Calculated properties

crystal	symmetry	method	cell volume per atom [Å^3/atom]
Ba4Al3InSn4H4	P3m1	hybrid DFT (HSE06)	25
Mg5Zr3Ta	Imm2	HSEsol	22